In2SeS (space group R3m), sheet, 2L | PBE (remark: doubtful) | valence band maximum below the vacuum level: 6.0 eV